DFT results

Compound & Theory & Remark & Result \\
\hline
melt-quenched amorphous (TiO2)0.78(Ta2O5)0.22 & r2SCAN with HSE06's shift & a learned potential made the glass & calculated optical band gap (Tauc) 4.09 eV; n at 633 nm 2.315 \\
melt-quenched amorphous Si0.73Al0.27O0.525N0.893 & r2SCAN with HSE06's shift & a learned potential made the glass & calculated optical band gap (Tauc) 4.97 eV; n at 633 nm 1.876 \\
melt-quenched amorphous Si0.4Al0.31Hf0.29O0.738N0.738 & r2SCAN with HSE06's shift & a learned potential made the glass & calculated optical band gap (Tauc) 4.06 eV; n at 633 nm 2.027 \\
melt-quenched amorphous Ge47Te53 (at.%) & r2SCAN with HSE06's shift & a learned potential made the glass; this method failed a lab check: Tauc gap, between like materials & calculated optical band gap (Tauc) 0.378 eV \\
melt-quenched amorphous (SiO2)0.71(Y2O3)0.258(B2O3)0.032 & r2SCAN with HSE06's shift & a learned potential made the glass & calculated optical band gap (Tauc) 6.35 eV; n at 633 nm 1.702 \\
melt-quenched amorphous La0.46Al0.35Hf0.19O0.798N0.532 & r2SCAN with HSE06's shift & a learned potential made the glass & calculated optical band gap (Tauc) 3.48 eV; n at 633 nm 2.178 \\
amorphous Al75Sr25 oxide & r2SCAN with HSE06's shift & a learned potential made the glass & calculated optical band gap (Tauc) 5.34 eV; n at 633 nm 1.668 \\
melt-quenched amorphous (Ta2O5)0.299(TiO2)0.403(WO3)0.299 & r2SCAN with HSE06's shift & a learned potential made the glass & calculated optical band gap (Tauc) 4.18 eV; n at 633 nm 2.093 \\
melt-quenched amorphous Ge28As23Te14Se35 (at.%) & r2SCAN with HSE06's shift & a learned potential made the glass; this method failed a lab check: Tauc gap, between like materials & calculated optical band gap (Tauc) 0.995 eV \\
melt-quenched amorphous Hf0.62La0.22Zr0.16O0.849N0.694 & r2SCAN with HSE06's shift & a learned potential made the glass & calculated optical band gap (Tauc) 3.23 eV; n at 633 nm 2.430 \\
melt-quenched amorphous (ZrO2)0.6(TiO2)0.4 & r2SCAN with HSE06's shift & a learned potential made the glass & calculated optical band gap (Tauc) 4.22 eV; n at 633 nm 2.274 \\
melt-quenched amorphous (PbO)0.592(Bi2O3)0.183(SiO2)0.225 & r2SCAN with HSE06's shift & a learned potential made the glass & calculated optical band gap (Tauc) 3.07 eV; n at 633 nm 2.243 \\
melt-quenched amorphous (Ta2O5)0.557(TiO2)0.361(Sc2O3)0.082 & r2SCAN with HSE06's shift & a learned potential made the glass & calculated optical band gap (Tauc) 4.36 eV; n at 633 nm 2.173 \\
melt-quenched amorphous (HfO2)0.571(ZrO2)0.37(Bi2O3)0.058 & r2SCAN with HSE06's shift & a learned potential made the glass & calculated optical band gap (Tauc) 4.56 eV; n at 633 nm 2.191 \\
melt-quenched amorphous (SiO2)0.538(SrO)0.215(CaO)0.172(Y2O3)0.075 & r2SCAN with HSE06's shift & a learned potential made the glass & calculated optical band gap (Tauc) 6.29 eV; n at 633 nm 1.674 \\
melt-quenched amorphous Te70Ge30 & r2SCAN with HSE06's shift & a learned potential made the glass; this method failed a lab check: Tauc gap, between like materials & calculated optical band gap (Tauc) 0.578 eV \\
melt-quenched amorphous (SnO2)0.447(In2O3)0.176(ZrO2)0.294(WO3)0.082 & r2SCAN with HSE06's shift & a learned potential made the glass & calculated optical band gap (Tauc) 3.56 eV; n at 633 nm 2.099 \\
melt-quenched amorphous Ge5Se89S6 (at.%) & r2SCAN with HSE06's shift & a learned potential made the glass; this method failed a lab check: Tauc gap, between like materials & calculated optical band gap (Tauc) 1.54 eV \\
melt-quenched amorphous Ge45Sb8Se28S19 (at.%) & r2SCAN with HSE06's shift & a learned potential made the glass; this method failed a lab check: Tauc gap, between like materials & calculated optical band gap (Tauc) 0.699 eV \\
melt-quenched amorphous Ge37As21Se42 (at.%) & r2SCAN with HSE06's shift & a learned potential made the glass; this method failed a lab check: Tauc gap, between like materials & calculated optical band gap (Tauc) 0.952 eV \\
melt-quenched amorphous (HfO2)0.469(ZrO2)0.296(Ta2O5)0.13(Nb2O5)0.105 & r2SCAN with HSE06's shift & a learned potential made the glass & calculated optical band gap (Tauc) 4.50 eV; n at 633 nm 2.161 \\
amorphous Si68P16Ti16 oxide & r2SCAN with HSE06's shift & a learned potential made the glass & calculated optical band gap (Tauc) 4.63 eV; n at 633 nm 1.567 \\
melt-quenched amorphous Ga7Ge10Sb53Se30 (at.%) & r2SCAN with HSE06's shift & a learned potential made the glass; this method failed a lab check: Tauc gap, between like materials & calculated optical band gap (Tauc) 0.364 eV \\
melt-quenched amorphous Si0.71B0.29O1.237N0.412 & r2SCAN with HSE06's shift & a learned potential made the glass & calculated optical band gap (Tauc) 5.71 eV; n at 633 nm 1.570 \\